{"formula": "the reaction cyclo[C(CH2CH3)(SiH)CHCHCHCH]* → cyclo[C(CH2CH3)(Si)CHCHCHCH]* + H* on Si-terminated NiSi2(111)", "xc": "r²SCAN+rVV10//rev-vdW-DF2", "remark": "the same calculation in rev-vdW-DF2 missed its lab check", "activation energy (Ea) relative to the adsorbed reactant state [eV]": 1.04}
{"formula": "SiH3(NMe2) adsorbed on amorphous SiO2 with 4.1 OH per nm²", "case": "associative (non-dissociative) adsorption at 0.69 nm⁻²", "xc": "RPA+rSE@PBEsol//r²SCAN+rVV10", "remark": "not checked against measurements; one small patch, and a learned potential made the glass; the surface is metastable, as it has a lower form", "binding energy to the surface (negative if bound) [eV]": -0.81}
{"formula": "diamond (carbon)", "case": "substitutional molybdenum, neutral defect with 2 unpaired electrons, concentration 1 × 10²⁰ cm⁻³, T = 300 K, RTA", "xc": "HSE06 (partly with r²SCAN force constants) + T-matrix and Boltzmann transport", "remark": "the same calculation in r2SCAN missed its lab check; leaves out scattering by the defect's spin or reorientation; from a small supercell, whose images affect the defect strongly", "50% accumulation frequency of the lattice thermal conductivity [THz]": 10, "phonon mean free path at 50% cumulative thermal conductivity [nm]": 180}
{"formula": "gas-phase reaction Ru(allyl)2(CO)2 + NH3 → Ru(allyl)(NH2)(CO)2 + propene", "xc": "ωB97M-V//PBE0-D3(BJ)", "remark": "not checked against measurements; the saddle lies below the separated products; the barrier from the reactants' complex may be much higher", "enthalpy of activation at 298 K (one step, relative to separated reactants) [kJ/mol]": 77.9, "Δ‡G (one step, 298 K, 1 bar, from separated reactants) [kJ/mol]": 124, "Δ‡G (one step, 500 K, 1 bar, from separated reactants) [kJ/mol]": 156, "Δ‡G (one step, 700 K, 1 bar, from separated reactants) [kJ/mol]": 188}
{"formula": "clean (2 × 1) Si(001) surface", "case": "band of the rock of PH2 bonded to Ge (one mode per cell) at the reacting site after the step PH3(g) → PH2* + H* (at the two atoms of one dimer (bare Ge and bare Ge)), 2.4 nm² surface cell", "xc": "PBEsol", "remark": "not checked against measurements; the product may have lower forms; rough, from few k-points", "IR band intensity per simulation cell (sum over both field directions parallel to the surface) [km/mol]": 70}
{"formula": "decomposition step of surface-bound cyclic CH2CH2CH2CH2CH2CH2 to cyclic CH2CH2CH2CH2CH2CH plus adsorbed H on Ru(10-15)", "xc": "RPBE//rev-vdW-DF2", "remark": "not checked against measurements", "energy change of the surface reaction, each species adsorbed on its own [eV]": -0.02}
{"formula": "gas-phase ion-pair formation e⁻ + InH2(OEt) → InH(OEt)⁺ + H⁻ + e⁻", "xc": "r²SCAN-D4//ωB97X-D3(BJ)", "remark": "not checked against measurements", "thermodynamic threshold energy at 0 K [eV]": 8.98}
{"formula": "gas-phase abstraction Ru(chd)(CO)3 + CH3 → Ru(cyclo[CH2CHCHCHCHCH])(CO)3 + CH4", "case": "chd: 1,3-cyclohexadiene", "xc": "r²SCAN-D4//ωB97X-D3(BJ)", "remark": "the same calculation in ωB97M-V missed its lab check on transition metals' reaction enthalpies", "enthalpy of reaction at 298 K [kJ/mol]": -74.8}
{"formula": "Al(hfac)I2 adsorbed on Al-terminated θ-CuAl2(001)", "case": "hfac: hexafluoroacetylacetonate", "xc": "detailed balance with unit sticking on rev-vdW-DF2", "remark": "this method missed its lab check on binding energies; an adsorbate has partly split; some starts fell apart, so it may be short-lived", "log10 of the desorption rate constant in s⁻¹ at 200 °C": -12.5, "log10 of the desorption rate constant in s⁻¹ at 300 °C": -7.1, "log10 of the desorption rate constant in s⁻¹ at 400 °C": -3.2}
{"formula": "hydrogenated amorphous carbon (a-C:H, 36 at.% H, C96H54 cell)", "case": "one Ar atom, site of lowest insertion energy in one supercell, nearest atom of the unperturbed glass 2.88 Å from its center, tightest contact Ar–H 2.89 Å", "xc": "PBE0-D3(BJ) on r²SCAN+rVV10 geometries", "remark": "not checked against measurements; the glass is a bond-switching model", "incorporation energy relative to the isolated gas species (negative if bound) [eV]": -0.27}
{"formula": "additional H atom in a-Ti37Al27C36", "case": "average over simulation cells", "xc": "r²SCAN on a learned potential's geometries", "remark": "a learned potential made the glass", "mean hop length along the easiest endless path [Å]": 1.5}
{"formula": "amorphous Al2O3 with 7.2 OH per nm²", "case": "reaction O-[C3H9Si]* + MoO2Cl2 → O-MoOCl2(O[C3H9Si])* at a full inhibitor layer of (diethylamino)trimethylsilane (bound by SiMe3(NEt2) + H* → SiC3H9* + C4H11N; 2.7 per nm²), 1.11 nm² cell, gas at 10 Pa", "xc": "transition-state theory on optB88-vdW//r²SCAN+rVV10", "remark": "not checked against measurements; one patch of a glass that a learned potential made; the slab has a lower form; with estimated vibrations", "log10 of the rate constant from the adsorbed state in s⁻¹ at 400 °C": 2.7}
{"formula": "dissociative attachment process e + MnO2 → O + MnO⁻ in the gas phase", "xc": "r²SCAN-D4//ωB97X-D3(BJ)", "remark": "not checked against measurements", "thermodynamic threshold energy at 0 K [eV]": 3.59}
{"formula": "non-crystalline In–Ga–Zn oxide with [In]:[Ga]:[Zn] = 3:1:2", "case": "In atom (bonded to 5 O at 2.07 to 2.16 Å), defect-free, melt-quenched sample 3", "xc": "r2SCAN", "remark": "such values missed their lab check, which had only other elements; a learned potential made the glass", "¹¹⁵In C_Q [MHz]": 166, "quadrupolar asymmetry parameter ηQ": 0.17}
{"formula": "non-crystalline In–Ga–Zn oxide with [In]:[Ga]:[Zn] = 1:3:6", "case": "O atom (bonded to 1 In, 1 Ga and 1 Zn; to 1 In, 1 Ga and 2 Zn without the defect; 1.62 Å from the defect) at interstitial H (charge -1; as a hydroxyl; nearest metals Zn at 2.4 Å, Zn at 2.4 Å, Zn at 2.6 Å, Ga at 2.7 Å and Ga at 2.8 Å)", "xc": "HSE06 on r²SCAN geometries", "remark": "such values missed their lab check; a learned potential made the glass; metals trap two of the electrons, and in HSE06 such forms are almost never as stable as charge +1; includes a lasting rearrangement of the glass; the sign means little, as η is near 1", "¹⁷O QCC (C_Q) [MHz]": 4.05}
{"formula": "polar orthorhombic (Pca21) ZrO2 with Ca on 3.12% of the cation sites and compensating vacancies on 1.56% of the O sites", "case": "stress-free, one quasi-random Zr31CaO63 cell, uniform polarization reversal through the tetragonal structure", "xc": "r²SCAN+rVV10", "remark": "not checked against measurements", "polarisation switching barrier [meV per formula unit]": 31.4, "total energy change on polarization reversal with the dopant configuration frozen [meV per formula unit]": 14.0, "Ps = ΔP/2 along the c axis [μC/cm²]": 48.4}
{"formula": "a-InGaZnO4 obtained at a quenching rate of 270 K ps⁻¹", "case": "O atom (neighbours Ga at 1.92 Å (which has 4 O), In at 2.20 Å (4 O), In at 2.24 Å (5 O), In at 2.35 Å (6 O); 2.7 Å from the defect) at an O vacancy (charge +1; the missing O was bonded to 2 In and 2 Zn; nearest metals Zn at 1.9 Å, In at 2.2 Å, In at 2.3 Å, Zn at 2.5 Å and Zn at 3.2 Å)", "xc": "HSE06 on r²SCAN geometries", "remark": "a learned potential made the glass; this form is never the stable one in HSE06", "site-projected s spin magnetisation (PAW sphere) [electrons]": 0.011, "on-site p spin magnetisation within the PAW radius [electrons]": 0.034}
{"formula": "Ge vacancy near the interface of SiO2 on relaxed Si0.75Ge0.25(001)", "case": "7.9 Å into the Si0.75Ge0.25 from interface 1, at a site bonded to 1 Ge + 3 Si, Fermi level at the VBM of Si0.75Ge0.25, against Ge", "xc": "HSE06", "remark": "one site in one model; not converged with the cell's size; not checked against measurements", "E_form(q = -2) [eV]": 5.16}
{"formula": "reaction Ta((CH3)3CNH)(NH2)* → Ta((CH3)3CNH)(NH)* + H* on N-terminated ε-TaN(10-11)", "xc": "RPBE//rev-vdW-DF2", "remark": "this method puts whole depositions too far uphill", "energy change of the surface reaction, each species adsorbed on its own [eV]": -0.88}
{"formula": "Zn-Hf codoped zincblende AlN with 16.7% and 16.7% of the cations replaced, respectively", "case": "stress-free, Al32Zn8Hf8N48 SQS supercell, one configuration", "xc": "PBEsol", "remark": "not checked against measurements", "energy relative to the wurtzite-type (B4) structure [meV per formula unit]": 28.6}
{"formula": "cubic zinc telluride", "case": "substitutional phosphorus on the tellurium site, μi = μi(pure element) for every species", "xc": "HSE06", "remark": "not checked against measurements", "formation energy for EF in the middle of the band gap [eV]": 0.48, "favoured charge state with the Fermi energy at the middle of the band gap [e]": -1, "formation energy E_f of the defect with charge -1 for a Fermi level at the top of the valence band [eV]": 1.65}
{"formula": "(111) surface of iridium with 25% of its fcc hollows occupied by oxygen in a 2×2 superstructure", "case": "surface Ir atom (bonded to 9 Ir, and to C of the adsorbate; 1.2 Å below the adsorbate-free surface's top heavy atom; one of 2 alike) beside reacted dicobalt hexacarbonyl tert-butylacetylene (split into C10H10Co2O4 (on Ir), CO (on Ir and O) and CO2 (with O from the slab, with no bond to the surface)), θ = 0.98 nm⁻²", "xc": "RPBE ΔSCF on r²SCAN+rVV10 geometries", "remark": "its lab check passed, but had no case like this; other products may be lower", "Fermi-referenced Ir 4f7/2 XPS binding energy calibrated to a single measured peak [eV]": 60.53, "Ir 4f7/2 binding energy shift relative to the substrate peak [eV]": -0.28}
{"formula": "Si0.5Ge0.5(100)-p(2×2) (bare surface, buckled dimers)", "case": "(tert-butyl)phosphine adsorbed, 1.22 nm² supercell, gas pressure 10 Pa", "xc": "transition-state theory on r²SCAN+rVV10", "remark": "not checked against measurements; one random arrangement of the alloy", "lg θeq for molecular adsorption at 250 °C, with no reactions considered": 0.0}
{"formula": "isolated neutral Ti–Zn atom pair", "case": "most stable electronic state found, E = 0 for the dissociated atoms", "xc": "scalar-relativistic Hartree-Fock", "remark": "not checked against measurements", "E_int at R = 1.8 Å [eV]": 5.782, "E_int at R = 2 Å [eV]": 3.347, "E_int at R = 2.2 Å [eV]": 1.988, "E_int at R = 2.4 Å [eV]": 1.286}
{"formula": "wurtzite Al0.75Sc0.25N alloyed with La at 16.7% of the cation sites", "case": "(0001) film, εxx = εyy = +2%, single SQS cell (Al28Sc12La8N48)", "xc": "HSE06 on r²SCAN+rVV10 geometries", "remark": "this method missed its lab check", "calculated Eg (counting any defect levels) [eV]": 3.28}
{"formula": "Sb(CF3)⁻(g) → Sb(g) + CF3⁻(g)", "xc": "ωB97M-V//ωB97X-D3(BJ)", "remark": "not checked against measurements", "dissociation energy at 0 K [eV]": 2.17}
{"formula": "O_Al defect in the topmost plane of the Al-terminated (100) surface of RuAl", "case": "relaxed O position: off-site", "xc": "rev-vdW-DF2", "remark": "this method missed its lab check on pure metals; metastable, as the impurity lies lower away from the site", "reaction energy for substituting O for Al, consuming H2O(g) and releasing H2(g) and Al(s) [eV]": 2.17, "segregation energy relative to the equivalent site 5.8 Å below the surface (negative if this site is favored) [eV]": -2.57}
{"formula": "all-amorphous HfO2-on-InGaZnO4 stack", "case": "O atom (bonded to 3 Hf at 2.09 to 2.22 Å and 1 Zn at 2.17 Å; 1.5 Å into the amorphous HfO2 from the interface) in a stack", "xc": "HSE06 ΔSCF", "remark": "atoms' shifts narrowly missed their lab check; one small model of the interface; the band offset between the layers probably has the wrong sign", "O 1s binding energy shift relative to the average inside the amorphous InGaZnO4 [eV]": -0.31}
{"formula": "tetragonal (P42/nmc) phase of ZrO2 doped with Sb on 12.5% of cation sites, with 3.12% of the O sites vacant for charge compensation", "case": "stress-free, Zr28Sb4O62 SQS supercell, one configuration", "xc": "LDA", "remark": "the same calculation in r2SCAN+rVV10 missed its lab check; the tetragonal cell is distorted, and is tetragonal only on average", "E − E_Pca2_1 [meV per formula unit]": -38.6}
{"formula": "AlN:Y (50 cat%), layered hexagonal structure with the layers fixed flat", "case": "stress-free, Al24Y24N48 SQS supercell, one configuration", "xc": "r²SCAN+rVV10", "average effective coordination number of Al": 3.7, "mean Al bond length [Å]": 1.956, "average effective coordination number of Y": 4.6, "mean Y bond length [Å]": 2.280, "average effective coordination number of N": 3.5, "mean N bond length [Å]": 2.067}
{"formula": "Hf0.75Zr0.25O2 (T phase, P42/nmc symmetry)", "case": "stress-free, Hf24Zr8O64 SQS supercell, one configuration", "xc": "HSE06", "remark": "the same calculation in r2SCAN+rVV10 missed its lab check; functionals disagree widely", "tr(ε^S)/3 (static, relative)": 71.1, "minimum principal value of the static relative permittivity tensor at fixed strain": 17.5, "middle eigenvalue of the static dielectric tensor at fixed strain": 97.8, "highest principal static k value at fixed strain": 98.0}
{"formula": "pseudomorphic Ni on Ta(110)", "xc": "PBEsol", "remark": "the same calculation in r2SCAN+rVV10 missed its lab check on wetting", "energy per atom to add ML 1, referenced to strain-free bulk metal (negative if wetting) [eV]": -0.28, "energy cost per atom of growing monolayer 2 from strain-free bulk metal [eV]": 0.75, "energy cost per atom of growing monolayer 3 from strain-free bulk metal [eV]": 0.41, "Δγ for the first monolayer, bulk-metal reference [J/m2]": -0.60, "per-atom atomization energy of the first adsorbed monolayer, to free atoms and the bare substrate [eV]": 5.74, "energy per atom to bury the first monolayer beneath the top substrate layer [eV]": 0.46}